[ωB97X-D3(BJ)] gaseous CrMe2, name: dimethylchromium: Cr-C distance (center to ligand) = 2.036 Å, C-Cr-C angle = 116 degrees
[ωB97X-D3(BJ)] the gas-phase ligand exchange CrO2Cl2 + Zn(C2H5)2 → CrO2(C2H5)Cl + Zn(C2H5)Cl (remark: a species has a lower, rearranged form): Cr-C distance (new bond in the first product) = 1.97 Å, Cr-C Mayer bond order (new bond in the first product) = 1.01, Hirshfeld charge on the Cr in the first product = 0.69 e